According to r2SCAN+rVV10, Tl2Cu2USe4 [C2/m] has an average QTAIM atomic volume of Tl of 29.9 Å³, an average QTAIM atomic volume of Cu of 13.7 Å³, an average QTAIM atomic volume of U of 20.3 Å³ and an average QTAIM atomic volume of Se of 28.5 Å³.

At the r2SCAN+rVV10 level, orthorhombic Sr5Ge2P6 [Pbam] shows an average QTAIM atomic volume of Sr of 19.2 Å³, an average QTAIM atomic volume of Ge of 18.2 Å³ and an average QTAIM atomic volume of P of 32.8 Å³.

At the r²SCAN level, orthorhombic Mo2IrPt [Pmm2] shows an average QTAIM atomic volume of Mo of 12.8 Å³, an average QTAIM atomic volume of Ir of 17.0 Å³ and an average QTAIM atomic volume of Pt of 17.0 Å³.

According to r²SCAN, tetragonal Mn3Pt12In [P4/mmm] has an average QTAIM atomic volume of Mn of 9.6 Å³, an average QTAIM atomic volume of Pt of 16.9 Å³ and an average QTAIM atomic volume of In of 12.6 Å³.

According to r2SCAN+rVV10, triclinic C12H14N2O10U [P-1] has an average QTAIM atomic volume of N of 15.7 Å³, an average QTAIM atomic volume of H of 3.8 Å³, an average QTAIM atomic volume of U of 14.6 Å³, an average QTAIM atomic volume of C of 9.3 Å³ and an average QTAIM atomic volume of O of 17.2 Å³.

According to r2SCAN+rVV10, triclinic C16H24Cl6N2Pt [P-1] has an average QTAIM atomic volume of N of 13.2 Å³, an average QTAIM atomic volume of H of 6.1 Å³, an average QTAIM atomic volume of Pt of 14.2 Å³, an average QTAIM atomic volume of C of 10.1 Å³ and an average QTAIM atomic volume of Cl of 29.2 Å³.

At the r²SCAN level, cubic Sc2CuZn [Fm-3m] shows an average QTAIM atomic volume of Sc of 11.9 Å³, an average QTAIM atomic volume of Cu of 23.3 Å³ and an average QTAIM atomic volume of Zn of 23.8 Å³.

According to r²SCAN, orthorhombic Hf4MnGa3 [Pmm2] has an average QTAIM atomic volume of Hf of 16.3 Å³, an average QTAIM atomic volume of Mn of 19.3 Å³ and an average QTAIM atomic volume of Ga of 20.8 Å³.

At the r2SCAN+rVV10 level, orthorhombic CsCoUS3 [Cmcm] shows an average QTAIM atomic volume of Cs of 35.6 Å³, an average QTAIM atomic volume of Co of 13.4 Å³, an average QTAIM atomic volume of U of 19.3 Å³ and an average QTAIM atomic volume of S of 29.0 Å³.

According to r²SCAN, tetragonal FeGa4Al [I4/mcm] has an average QTAIM atomic volume of Fe of 16.4 Å³, an average QTAIM atomic volume of Ga of 17.4 Å³ and an average QTAIM atomic volume of Al of 8.8 Å³.

At the r2SCAN+rVV10 level, monoclinic FrAuCl4 [C2/c] shows an average QTAIM atomic volume of Fr of 40.8 Å³, an average QTAIM atomic volume of Au of 21.2 Å³ and an average QTAIM atomic volume of Cl of 31.0 Å³.

According to r²SCAN, trigonal HfTiC [P3m1] has an average QTAIM atomic volume of Hf of 18.5 Å³, an average QTAIM atomic volume of Ti of 12.4 Å³ and an average QTAIM atomic volume of C of 13.8 Å³.